First-principles data

r²SCAN run on Ru2WAl in P4/mmm, tetragonal finished: principal EFG component V_zz at the Ru site = 2.95 ×10²¹ V/m², EFG asymmetry parameter η at the Ru site = 0.00, Ru quadrupolar coupling constant C_Q (absolute value) = 32.9 MHz, highest zero-field quadrupole resonance frequency of the Ru nuclei = 9.86 MHz, principal EFG component V_zz at the W site = 11.6 ×10²¹ V/m², EFG asymmetry parameter η at the W site = 0.00
r²SCAN run on Sc3Zr2Al in Cmmm, orthorhombic finished: principal EFG component V_zz at the Zr site = 2.27 ×10²¹ V/m², EFG asymmetry parameter η at the Zr site = 0.45, Zr quadrupolar coupling constant C_Q (absolute value) = 9.67 MHz, highest zero-field quadrupole resonance frequency of the Zr nuclei = 2.80 MHz, principal EFG component V_zz at the Al site = -0.63 ×10²¹ V/m², EFG asymmetry parameter η at the Al site = 0.89
r²SCAN run on ScPdSn in P-62m, hexagonal finished: principal EFG component V_zz at the Sc site = -1.07 ×10²¹ V/m², EFG asymmetry parameter η at the Sc site = 0.72, Sc quadrupolar coupling constant C_Q (absolute value) = 5.68 MHz, highest zero-field quadrupole resonance frequency of the Sc nuclei = 1.15 MHz, principal EFG component V_zz at the Pd site = 2.40 ×10²¹ V/m², EFG asymmetry parameter η at the Pd site = 0.09
r²SCAN run on CsNaZnH4 in P21/m finished: principal EFG component V_zz at the Cs site = 5.60 ×10²¹ V/m², EFG asymmetry parameter η at the Cs site = 0.73, Cs quadrupolar coupling constant C_Q (absolute value) = 0.464 MHz, highest zero-field quadrupole resonance frequency of the Cs nuclei = 0.094 MHz, principal EFG component V_zz at the Na site = -0.43 ×10²¹ V/m², EFG asymmetry parameter η at the Na site = 0.72
r²SCAN+rVV10 run on Ag3PaCl8 in C222, orthorhombic finished: principal EFG component V_zz at the Pa site = 16.9 ×10²¹ V/m², EFG asymmetry parameter η at the Pa site = 0.84
r²SCAN run on Ca2MgUS6 in P21/c finished: principal EFG component V_zz at the Ca site = -1.73 ×10²¹ V/m², EFG asymmetry parameter η at the Ca site = 0.84, Ca quadrupolar coupling constant C_Q (absolute value) = 1.71 MHz, highest zero-field quadrupole resonance frequency of the Ca nuclei = 0.339 MHz, principal EFG component V_zz at the Mg site = 0.27 ×10²¹ V/m², EFG asymmetry parameter η at the Mg site = 0.77
r²SCAN+rVV10 run on K2TcI2Cl4 in C2/m, monoclinic finished: principal EFG component V_zz at the Cl site = 14.0 ×10²¹ V/m², EFG asymmetry parameter η at the Cl site = 0.02, Cl quadrupolar coupling constant C_Q (absolute value) = 27.7 MHz, highest zero-field quadrupole resonance frequency of the Cl nuclei = 13.8 MHz
r²SCAN+rVV10 run on HgGaAlSe4 in I-4 finished: principal EFG component V_zz at the Ga site = 1.45 ×10²¹ V/m², EFG asymmetry parameter η at the Ga site = 0.00, Ga quadrupolar coupling constant C_Q (absolute value) = 5.99 MHz, highest zero-field quadrupole resonance frequency of the Ga nuclei = 3.00 MHz, principal EFG component V_zz at the Al site = -0.58 ×10²¹ V/m², EFG asymmetry parameter η at the Al site = 0.00
r²SCAN+rVV10 run on C7H13Br3OTe in P-1, triclinic finished: principal EFG component V_zz at the O site = -16.7 ×10²¹ V/m², EFG asymmetry parameter η at the O site = 0.91, O quadrupolar coupling constant C_Q (absolute value) = 10.3 MHz, highest zero-field quadrupole resonance frequency of the O nuclei = 2.78 MHz, principal EFG component V_zz at the Te site = -55.1 ×10²¹ V/m², EFG asymmetry parameter η at the Te site = 0.86
r²SCAN run on NaPr3Ge4O13 in P-1, triclinic finished: principal EFG component V_zz at the Na site = 0.98 ×10²¹ V/m², EFG asymmetry parameter η at the Na site = 0.60, Na quadrupolar coupling constant C_Q (absolute value) = 2.46 MHz, highest zero-field quadrupole resonance frequency of the Na nuclei = 1.30 MHz
r²SCAN run on FeSi2 in P4/mmm finished: principal EFG component V_zz at the Fe site = -5.41 ×10²¹ V/m², EFG asymmetry parameter η at the Fe site = 0.00, principal EFG component V_zz at the Si site = -2.91 ×10²¹ V/m², EFG asymmetry parameter η at the Si site = 0.00
r²SCAN run on RaSrLaBiO6 in P-1, triclinic finished: principal EFG component V_zz at the Ra site = -10.3 ×10²¹ V/m², EFG asymmetry parameter η at the Ra site = 0.93, principal EFG component V_zz at the Sr site = -7.34 ×10²¹ V/m², EFG asymmetry parameter η at the Sr site = 0.22, Sr quadrupolar coupling constant C_Q (absolute value) = 54.1 MHz, highest zero-field quadrupole resonance frequency of the Sr nuclei = 8.99 MHz
r²SCAN run on LaIrIn4Ga in P4/mmm, tetragonal finished: principal EFG component V_zz at the La site = 1.53 ×10²¹ V/m², EFG asymmetry parameter η at the La site = 0.00, La quadrupolar coupling constant C_Q (absolute value) = 7.63 MHz, highest zero-field quadrupole resonance frequency of the La nuclei = 1.63 MHz, principal EFG component V_zz at the In site = 23.3 ×10²¹ V/m², EFG asymmetry parameter η at the In site = 0.46
r²SCAN run on Ca3Mg2In2 in Immm, orthorhombic finished: principal EFG component V_zz at the Mg site = 1.96 ×10²¹ V/m², EFG asymmetry parameter η at the Mg site = 0.17, Mg quadrupolar coupling constant C_Q (absolute value) = 9.45 MHz, highest zero-field quadrupole resonance frequency of the Mg nuclei = 2.82 MHz, principal EFG component V_zz at the In site = 18.9 ×10²¹ V/m², EFG asymmetry parameter η at the In site = 0.34
r²SCAN+rVV10 run on Mn2AsTe2 in R-3m, rhombohedral finished: principal EFG component V_zz at the Mn site = 0.18 ×10²¹ V/m², EFG asymmetry parameter η at the Mn site = 0.00, Mn quadrupolar coupling constant C_Q (absolute value) = 1.47 MHz, highest zero-field quadrupole resonance frequency of the Mn nuclei = 0.441 MHz, principal EFG component V_zz at the As site = 2.73 ×10²¹ V/m², EFG asymmetry parameter η at the As site = 0.00
r²SCAN+rVV10 run on Y4GaSbTe2 in P2/m finished: principal EFG component V_zz at the Ga site = 4.75 ×10²¹ V/m², EFG asymmetry parameter η at the Ga site = 0.11, Ga quadrupolar coupling constant C_Q (absolute value) = 19.6 MHz, highest zero-field quadrupole resonance frequency of the Ga nuclei = 9.84 MHz, principal EFG component V_zz at the Sb site = 2.06 ×10²¹ V/m², EFG asymmetry parameter η at the Sb site = 0.01
r²SCAN run on ScNi2B4 in Immm, orthorhombic finished: principal EFG component V_zz at the Sc site = 1.43 ×10²¹ V/m², EFG asymmetry parameter η at the Sc site = 0.14, Sc quadrupolar coupling constant C_Q (absolute value) = 7.63 MHz, highest zero-field quadrupole resonance frequency of the Sc nuclei = 1.63 MHz, principal EFG component V_zz at the Ni site = 2.42 ×10²¹ V/m², EFG asymmetry parameter η at the Ni site = 0.03
r²SCAN run on AcTiO3Cl in C2/m, monoclinic finished: principal EFG component V_zz at the Ac site = -23.3 ×10²¹ V/m², EFG asymmetry parameter η at the Ac site = 0.28, principal EFG component V_zz at the Ti site = 7.61 ×10²¹ V/m², EFG asymmetry parameter η at the Ti site = 0.11, Ti quadrupolar coupling constant C_Q (absolute value) = 45.4 MHz, highest zero-field quadrupole resonance frequency of the Ti nuclei = 9.72 MHz
r²SCAN run on RaSr3Sn4O12 in Amm2 finished: principal EFG component V_zz at the Ra site = 5.02 ×10²¹ V/m², EFG asymmetry parameter η at the Ra site = 0.65, principal EFG component V_zz at the Sn site = 0.84 ×10²¹ V/m², EFG asymmetry parameter η at the Sn site = 0.71
r²SCAN+rVV10 run on Cs2Ga6Ge3S14 in P-3m1 finished: principal EFG component V_zz at the Cs site = 4.98 ×10²¹ V/m², EFG asymmetry parameter η at the Cs site = 0.00, Cs quadrupolar coupling constant C_Q (absolute value) = 0.413 MHz, highest zero-field quadrupole resonance frequency of the Cs nuclei = 0.088 MHz, principal EFG component V_zz at the Ga site = 3.50 ×10²¹ V/m², EFG asymmetry parameter η at the Ga site = 0.09
r²SCAN run on La3Rh8Pd in R-3m, rhombohedral finished: principal EFG component V_zz at the Pd site = -12.2 ×10²¹ V/m², EFG asymmetry parameter η at the Pd site = 0.00, Pd quadrupolar coupling constant C_Q (absolute value) = 195 MHz, highest zero-field quadrupole resonance frequency of the Pd nuclei = 58.5 MHz
r²SCAN run on W2CoRh in P4/mmm, tetragonal finished: principal EFG component V_zz at the Rh site = -0.46 ×10²¹ V/m², EFG asymmetry parameter η at the Rh site = 0.00
r²SCAN run on HfCuAu4 in C2/m, monoclinic finished: principal EFG component V_zz at the Hf site = 7.06 ×10²¹ V/m², EFG asymmetry parameter η at the Hf site = 0.64, Hf quadrupolar coupling constant C_Q (absolute value) = 576 MHz, highest zero-field quadrupole resonance frequency of the Hf nuclei = 118 MHz, principal EFG component V_zz at the Cu site = -0.93 ×10²¹ V/m², EFG asymmetry parameter η at the Cu site = 0.17
r²SCAN+rVV10 run on C9H6N2OS2 in P-1, triclinic finished: principal EFG component V_zz at the O site = -14.7 ×10²¹ V/m², EFG asymmetry parameter η at the O site = 0.14, O quadrupolar coupling constant C_Q (absolute value) = 9.11 MHz, highest zero-field quadrupole resonance frequency of the O nuclei = 2.72 MHz
r²SCAN run on YPd5Al in P4/mmm finished: principal EFG component V_zz at the Y site = -1.00 ×10²¹ V/m², EFG asymmetry parameter η at the Y site = 0.00, principal EFG component V_zz at the Al site = -0.44 ×10²¹ V/m², EFG asymmetry parameter η at the Al site = 0.00, Al quadrupolar coupling constant C_Q (absolute value) = 1.57 MHz, highest zero-field quadrupole resonance frequency of the Al nuclei = 0.471 MHz
r²SCAN+rVV10 run on LaYSe3 in Pnma finished: principal EFG component V_zz at the La site = -7.43 ×10²¹ V/m², EFG asymmetry parameter η at the La site = 0.21, La quadrupolar coupling constant C_Q (absolute value) = 37.0 MHz, highest zero-field quadrupole resonance frequency of the La nuclei = 7.89 MHz, principal EFG component V_zz at the Y site = -2.59 ×10²¹ V/m², EFG asymmetry parameter η at the Y site = 0.82
r²SCAN run on NiRhAu2 in P4mm finished: principal EFG component V_zz at the Ni site = -1.27 ×10²¹ V/m², EFG asymmetry parameter η at the Ni site = 0.00, Ni quadrupolar coupling constant C_Q (absolute value) = 4.96 MHz, highest zero-field quadrupole resonance frequency of the Ni nuclei = 2.48 MHz, principal EFG component V_zz at the Rh site = -1.14 ×10²¹ V/m², EFG asymmetry parameter η at the Rh site = 0.00
r²SCAN+rVV10 run on La4AuPTe2 in P2/m, monoclinic finished: principal EFG component V_zz at the P site = 0.61 ×10²¹ V/m², EFG asymmetry parameter η at the P site = 0.14
r²SCAN run on KLiN2H4S2O6 in P21 finished: principal EFG component V_zz at the K site = -1.68 ×10²¹ V/m², EFG asymmetry parameter η at the K site = 0.62, K quadrupolar coupling constant C_Q (absolute value) = 2.45 MHz, highest zero-field quadrupole resonance frequency of the K nuclei = 1.30 MHz, principal EFG component V_zz at the Li site = 0.03 ×10²¹ V/m², EFG asymmetry parameter η at the Li site = 0.90
r²SCAN run on Sr4NF5 in Immm, orthorhombic finished: principal EFG component V_zz at the N site = 1.66 ×10²¹ V/m², EFG asymmetry parameter η at the N site = 0.32, N quadrupolar coupling constant C_Q (absolute value) = 0.821 MHz, highest zero-field quadrupole resonance frequency of the N nuclei = 0.681 MHz
r²SCAN run on AgAl2O2(AsO4) in C2/c, monoclinic finished: principal EFG component V_zz at the Ag site = 7.10 ×10²¹ V/m², EFG asymmetry parameter η at the Ag site = 0.97, principal EFG component V_zz at the Al site = -1.91 ×10²¹ V/m², EFG asymmetry parameter η at the Al site = 0.46, Al quadrupolar coupling constant C_Q (absolute value) = 6.76 MHz, highest zero-field quadrupole resonance frequency of the Al nuclei = 1.95 MHz
r²SCAN+rVV10 run on Ca4BiSbI2 in P2/m, monoclinic finished: principal EFG component V_zz at the Bi site = 11.2 ×10²¹ V/m², EFG asymmetry parameter η at the Bi site = 0.13, Bi quadrupolar coupling constant C_Q (absolute value) = 115 MHz, highest zero-field quadrupole resonance frequency of the Bi nuclei = 19.1 MHz, principal EFG component V_zz at the Sb site = 5.15 ×10²¹ V/m², EFG asymmetry parameter η at the Sb site = 0.13